When adsorbed F atom on the bare (100) surface of TiN (0.86 adsorbates per nm²) is calculated with r²SCAN+rVV10, the Q_Bader(adsorbate), net is -0.70 e, the change in work function on adsorption (ΔΦ) is 0.55 eV and the modulus of the adsorbate's Hirshfeld-projected spin magnetic moment is 0.00 Bohr magnetons.
We ran rev-vdW-DF2 on CCCC/t-WSi2(112) (Si-terminated) and found that its adsorbate net charge from Bader charge analysis is -4.29 e, its adsorbate-induced work function change, one adsorbate per 1.24 nm² is -0.01 eV and its harmonic ν_max of the adsorbate is 1173 cm-1.
When C2H4 on an a-Al2O3 slab with a surface density of 7.2 F per nm² (non-dissociative adsorption, θ = 0.90 nm⁻²) is calculated with r²SCAN+rVV10 (remark: one small patch, and a learned potential made the glass; the surface is metastable, as it has a lower form), the Q_Bader(adsorbate), net is 0.05 e and the adsorption-induced change in vacuum level, ΔE_vac is -0.55 eV.
We ran rev-vdW-DF2 on RuCl2(CO) adsorbed on Ru(0001) already carrying 5.9 N adatoms per square nanometre (surface cell area 1.02 nm²) (remark: the layer rearranges into a higher form than its reference, and a lower one may exist) and found that its adsorbate net charge from Bader charge analysis is -0.28 e, its ΔΦ_ads is -0.11 eV and its harmonic ν_max of the adsorbate is 1979 cm-1.